Computed values

| Compound | Symmetry | System | Method | Remark | Result | measured |
|---|---|---|---|---|---|---|
| Cs2ZnTiTe4 | I-42m, no. 121 | - | PET-OMat-S (machine-learned potential) | - | second-order elastic constant C$_{44}$ 5.77 GPa; ν$_H$ 0.306; isotropic aggregate V$_P$ 2.232 km s⁻¹; polycrystalline shear wave velocity 1.180 km s⁻¹; θ$_D$ from elastic constants 115.9 K | - |
| YScAlN$_3$ | P3m1 | +1.6% uniaxial strain along [1-100] | SCAN0 | - | calculated energy gap 2.3 eV | - |
| Ta2PtGa3 | R-3m | - | r2SCAN+SOC | - | formation energy per atom -0.4 eV atom⁻¹ | - |
| Co$_4$HfNbSi$_4$ | Cmmm | - | HSE06 hybrid DFT | - | compression modulus 221 GPa | - |
| CdZnHg$_2$STe$_3$ | Amm2 | - | GW (G0W0@r2SCAN) | - | calculated energy gap 0.5 eV | - |
| In$_5$GaP$_4$Sb$_2$ | P3m1 | - | GGA-PBEsol | - | Hill shear modulus 25.63 GPa; aggregate Young's modulus Y (VRH) 66.81 GPa; second-order elastic constant C$_{11}$ 92.52 GPa; second-order elastic constant C$_{12}$ 39.98 GPa; second-order elastic constant C$_{13}$ 33.42 GPa; second-order elastic constant C$_{33}$ 111.6 GPa | - |
| TaNS | C2/m | - | GGA-PBEsol | doubtful: it relaxed to a cell whose proportions differ from the given one's by over 8% | compression modulus 36 GPa | - |
| In$_4$Sb$_3$Bi | P-43m | - | GGA-PBEsol | - | volume 35 Å^3/atom | - |
| gallium(III) phosphide | - | - | TASK | - | calculated energy gap 2.4 eV | band gap 2.25 eV (p-type) |
| antiperovskite Ca$_3$SnO | - | +1.5% biaxial strain in the (110) plane | HSE06 hybrid DFT | - | calculated minimum vertical band gap 0.370 eV; ΔE vs. the undeformed cell 4.418 meV per atom; mean biaxial stress (tension positive) 2.039 GPa | - |
| ordered Cs$_{0.5}$K$_{0.5}$Br | R-3m | - | BLYP+D3 | - | average electron effective mass 0.38 m_e | - |
| PdNb2S4Se2 | C2/m | - | rVV10 | - | compression modulus 43 GPa | - |